ordered Hf0.5Zr0.5O2 in Pc, carbon-tungsten pair (C_O–W_Hf), polar orthorhombic phase, Hf and Zr in alternate (001) planes, charge +1, spin 1/2, on the O site with 2 Hf and 1 Zr at a mean 2.11 Å, about C1 symmetry, nucleus: O with 1 W at 2.07 Å, 1 Hf at 2.08 Å and 1 Zr at 2.22 Å, 2.6 Å from the atom with the most spin by HSE06 (remark: this charge is never the stable one) => atomic p spin population ρ_p (PAW sphere) 0.054 electrons
monoclinic hafnium dioxide, tungsten-vacancy pair (W_Hf–Va_O), charge -1, spin 3/2, on the O site with 3 Hf at a mean 2.08 Å, about C1 symmetry, nucleus: O with 1 W at 2.02 Å and 2 Hf at 2.02 to 2.09 Å, 2.02 Å from the atom with the most spin by HSE06 => atomic p spin population ρ_p (PAW sphere) 0.025 electrons
α-Al2O3 in R-3c, Os on Al's site, charge -2, spin 1/2, about C1 symmetry, nucleus: O with 3 Al at 1.74 to 1.89 Å and 1 Os at 2.39 Å, 2.39 Å from the atom with the most spin by HSE06 (remark: this charge is never the stable one) => atomic p spin population ρ_p (PAW sphere) 0.097 electrons
gallium(III) nitride (GaN), beryllium-calcium pair (Be_Ga–Ca_Ga), charge -1, spin 1/2, about C1 symmetry, nucleus: N with 1 Be at 1.79 Å and 3 Ga at 1.94 to 1.95 Å, 2.65 Å from the atom with the most spin by HSE06 => atomic p spin population ρ_p (PAW sphere) 0.065 electrons
monoclinic zirconium oxide in P21/c, substitutional rhodium on the zirconium site (Rh_Zr), charge +2, spin 3/2, about C1 symmetry, nucleus: O with 1 Rh at 1.83 Å and 2 Zr at 2.29 to 2.56 Å, 1.83 Å from the atom with the most spin by HSE06 (remark: a lower, rearranged state exists) => atomic p spin population ρ_p (PAW sphere) 0.463 electrons